Calculations on SrAlSiN₃ (space group #9) with r²SCAN+rVV10 yield an energy of formation of -1.5 eV/atom.
With r2SCAN, we obtain for the lithium copper cobalt oxide Li₂CuCoO₄ (space group #10) an energy of formation of -1.5 eV/atom.